{"compound": "Al2 Ga1 Ir2 Ni1 Zr3", "space_group": "Amm2, No. 38", "system": "(0 1 1) surface plane, outermost layer Ga, subsurface ZrNiAl", "method": "r2SCAN", "work function [eV]": 4.32}
{"compound": "Al1 Mn2 Ta1", "space_group": "Fm-3m, No. 225", "system": "(1 0 0) surface plane, outermost layer TaAl, subsurface 2 Mn", "method": "r2SCAN", "work function [eV]": 3.89}
{"compound": "Ag2 Cu1 Te4 V1", "space_group": "P-42m, No. 111", "system": "(1 1 1) surface plane, outermost layer Ag2Cu, subsurface 3 Te", "method": "r²SCAN+rVV10", "work function [eV]": 5.66}
{"compound": "Cu3Au-type Pt3In", "system": "(1 1 0) surface plane, outermost layer PtIn, subsurface 2 Pt", "method": "r2SCAN", "work function [eV]": 4.57}
{"compound": "Ge3 Rh1 Sr1", "space_group": "I4mm, No. 107", "system": "(0 0 1) surface plane, outermost layer Rh, subsurface 2 Ge", "method": "r2SCAN", "work function [eV]": 4.60}
{"compound": "Au4 Ho1", "space_group": "I4/m, No. 87", "system": "(1 1 0) surface plane, outermost layer Au, subsurface Au and Ho", "method": "r2SCAN", "work function [eV]": 4.80}
{"compound": "Al1 Co2 Sb1 Ta2", "space_group": "I-42d, No. 122", "system": "(0 0 1) surface plane, outermost layer half a layer of Co, subsurface Ta2AlSb", "method": "r2SCAN", "work function [eV]": 3.61}
{"compound": "TaV4W", "space_group": "F-43m", "system": "(311) surface, ending in V over W", "method": "r2SCAN", "work function [eV]": 4.08}
{"compound": "Cu2 Lu1", "space_group": "Imma, No. 74", "system": "(0 0 1) surface plane, outermost layer 2 Cu, subsurface Lu", "method": "r2SCAN", "work function [eV]": 4.08}
{"compound": "Bi3 La1 Mn4 O12", "space_group": "Pm, No. 6", "system": "(0 0 1) surface plane, outermost layer 2 O, subsurface Bi, O, 2 Mn and LaO", "method": "r2SCAN", "work function [eV]": 4.32}
{"compound": "ScMgPt2Ga4", "space_group": "Amm2", "system": "(100) surface, ending in Ga over MgPt", "method": "r2SCAN", "work function [eV]": 4.35}
{"compound": "Er5NiPb3", "space_group": "P63/mcm", "system": "(10-11) surface, ending in half a plane of Er2Ni over Pb", "method": "r2SCAN", "work function [eV]": 3.38}
{"compound": "CrNiP", "space_group": "Pnma", "system": "(001) surface, ending in Cr over P", "method": "r2SCAN", "work function [eV]": 4.25}
{"compound": "δ′-LiAl3", "space_group": "Pm-3m, No. 221", "system": "(1 1 0) surface plane, outermost layer LiAl, subsurface 2 Al", "method": "r2SCAN", "work function [eV]": 3.78}
{"compound": "Nb1 Pd3 Zn2", "space_group": "P4/mmm, No. 123", "system": "(1 0 0) surface plane, outermost layer half a layer of Pd, subsurface NbZn2", "method": "r2SCAN", "work function [eV]": 4.18}
{"compound": "O1 Sc3 Y1", "space_group": "P21/c, No. 14", "system": "(1 0 -1) surface plane, outermost layer YSc2O, subsurface Sc", "method": "r2SCAN", "work function [eV]": 3.00}
{"compound": "Au1 Ca1 Cu1 Si2", "space_group": "I-4m2, No. 119", "system": "(1 0 1) surface plane, outermost layer half a layer of Ca, subsurface Cu", "method": "r2SCAN", "work function [eV]": 2.72}
{"compound": "Co1 Sn1 Zr1", "space_group": "P-62m, No. 189", "system": "(0001) surface plane, outermost layer Co2Sn3, subsurface Zr3Co", "method": "r2SCAN", "work function [eV]": 4.52}
{"compound": "ortho-II Ba4Y2Cu6O13", "system": "(0 1 1) surface plane, outermost layer CuO2 (out of CuO3), subsurface Y", "method": "r2SCAN", "work function [eV]": 4.97}
{"compound": "Bi5 Ca1 Y4", "space_group": "Immm, No. 71", "system": "(0 1 1) surface plane, outermost layer Bi, subsurface Y, Bi, Y, Bi, Y, Bi and Y", "method": "r²SCAN+rVV10", "work function [eV]": 4.76}
{"compound": "Co2FeAl", "space_group": "Fm-3m", "system": "(111) surface, ending in half a plane of Co over Fe", "method": "r2SCAN", "work function [eV]": 4.10}
{"compound": "Au1 Ca4 Mg1", "space_group": "F-43m, No. 216", "system": "(1 1 0) surface plane, outermost layer Mg, subsurface 5 Ca", "method": "r2SCAN", "work function [eV]": 2.94}
{"compound": "Nb5 Se8 Sn1", "space_group": "C2/m, No. 12", "system": "(2 0 1) surface plane, outermost layer Se, subsurface Se and Nb", "method": "r2SCAN", "work function [eV]": 4.73}
{"compound": "Fe8 Pt1", "space_group": "I4/mmm, No. 139", "system": "(3 1 0) surface plane, outermost layer 3 Fe, subsurface Fe2Pt", "method": "r2SCAN", "work function [eV]": 4.08}
{"compound": "Ge3 Sc5", "space_group": "P63/mcm, No. 193", "system": "(0001) surface plane, outermost layer 2 Sc, subsurface Sc3Ge3", "method": "r2SCAN", "work function [eV]": 2.34}
{"compound": "Cu4 Ge4 Sc3", "space_group": "Immm, No. 71", "system": "(1 2 1) surface plane, outermost layer Cu, subsurface Ge", "method": "r2SCAN", "work function [eV]": 4.33}
{"compound": "ThFe5", "space_group": "P6/mmm", "system": "(10-11) surface, ending in half a plane of Fe over Fe and Fe", "method": "r2SCAN", "work function [eV]": 3.84}
{"compound": "Mn1 Nb1 Se4 V1", "space_group": "Cm, No. 8", "system": "(2 0 -1) surface plane, outermost layer Se, subsurface Se and Nb", "method": "r2SCAN", "work function [eV]": 4.47}
{"compound": "Mg3RhPd2", "space_group": "P4/mmm", "system": "(100) surface, ending in 3 Mg over RhPd2", "method": "r2SCAN", "work function [eV]": 2.98}
{"compound": "Al1 Ga1 Sr1", "space_group": "P-6m2, No. 187", "system": "(10-10) surface plane, outermost layer half a layer of Sr, subsurface Ga", "method": "r2SCAN", "work function [eV]": 2.64}
{"compound": "Cu2 Ge1 Mg1 Te4", "space_group": "I-42m, No. 121", "system": "(1 1 0) surface plane, outermost layer MgGeTe2, subsurface Te", "method": "r²SCAN+rVV10", "work function [eV]": 5.21}
{"compound": "Al1 Pt1 U1", "space_group": "P-62m, No. 189", "system": "(11-21) surface plane, outermost layer 2 Pt, subsurface 2 U", "method": "r2SCAN", "work function [eV]": 3.37}